Computed values

Task: estimate the r²SCAN result for Li2ScInO4 (P2/m).
Answer: distance to the next valence band 0.00 eV

Task: estimate the r²SCAN result for H1 Mg1 N1 (P6/m).
Answer: distance to the next valence band 0.00 eV

Task: estimate the r²SCAN result for Dy2SnS5 (Pbam).
Answer: distance to the next valence band 0.12 eV

Q: What does r²SCAN give for ordered Hf0.875Zr0.125O2 (P1)?
A: The distance to the next valence band is 0.04 eV.